compound  symmetry  case  method  result
magnesium pyrosulfate  P1  -  r²SCAN  bulk modulus 40 GPa
Ta2SbSe2  P21/m  -  r2SCAN+D3  bulk modulus 90 GPa
Ce3O  P4/nmm  -  PBEsol  net moment 0.00 μB/atom
ordered Sn0.7Ge0.3O2  Cmmm  -  r²SCAN  volume 11.3 Å³/atom
PtAlSi  F-43m  -  PBEsol  density 8.55 g/cm³; energy above competing phases -26 meV/atom; states at Fermi level 0.33 per eV per atom
NbVO5  Pnma  -  r²SCAN  energy of formation -2.73 eV/atom
La3GaC  Pnma  -  PBEsol  bulk modulus 59 GPa
CuMg2AlS4  Pmn21  -  the study of doping limits (r2SCAN, against HSE06's band edges)  p-type doping limit above the valence-band top 0.81 eV; n-type doping limit below the conduction-band bottom 1.32 eV
Zn11Fe6Ti6O32  R3  -  r2SCAN+U  net moment 0.00 μB/atom
Li2Ni23O24  P2/m  -  r²SCAN  shear modulus 88 GPa; Young's modulus 231 GPa
LaAlSi2  P-3m1  (01-12) surface  r²SCAN  surface energy 0.78 J/m2
SmTiO2N  Pmn21  -  r²SCAN  density 6.87 g/cm³
hexagonal Sb2Te  P-3m1  (01-13) facet  r2SCAN+D4  surface energy 0.43 J/m2
CdZn2Sn3N6  Pc  -  HSE06  theoretical least direct gap 1.15 eV; theoretical band gap with spin-orbit coupling 1.15 eV
MnPd6Pb  R-3m  -  r²SCAN  volume 15.9 Å³/atom
potassium tetrachromate  P21/c  -  r²SCAN  bulk modulus 17 GPa
distrontium cuprate  Immm  (001) facet  r2SCAN+U  surface energy 0.69 J/m2
KNb4Si8N16  P-6m2  -  r²SCAN  shear modulus 51 GPa; Young's modulus 129 GPa
LaNi3Ge3  C2/m  (001) facet, no spin  r²SCAN  work function 4.84 eV
MgAl2As2Te  Cmc21  -  r²SCAN  shear modulus 29 GPa; Young's modulus 74 GPa
ordered SrZr0.5Ti0.5S3  P21/c  -  r2SCAN+rVV10  volume 22.2 Å³/atom
Li3Mg5Ti14Si2O32  P1  -  r2SCAN+U  energy above competing phases 29 meV/atom
ordered V3Ge0.5Si0.5  Pm-3  (211) facet  r²SCAN  surface energy 2.37 J/m2
Li2MnHfO4  P4122  -  r2SCAN+U  largest atomic moment 4.20 μB; magnetisation 0.00 T; lead of parallel spins over the best other order -21 meV per magnetic atom
In2GaN3  P61  (11-20) facet  r²SCAN  ionization energy 5.37 eV
ordered CoGe0.25Si1.75  P-43m  -  r²SCAN  shear modulus 74 GPa; Young's modulus 196 GPa
K6Ta5V5O28  Cm  -  r²SCAN  energy of formation -2.75 eV/atom
As4S3  Pnma  (012) surface  r2SCAN+rVV10  surface energy 0.18 J/m2
NiPt3  R-3m  -  r²SCAN  volume 14.4 Å³/atom
TiTa2W5Hg  P4/nmm  -  r²SCAN  density 16.72 g/cm³; energy above competing phases 29 meV/atom; cohesive energy 6.85 eV/atom; states at Fermi level 0.46 per eV per atom
Rb2LiGaAs2  Ibam  -  HSE06+D3  net moment 0.00 μB/atom
KCu15Ga16Te32  P-4  -  HSEsol  net moment 0.00 μB/atom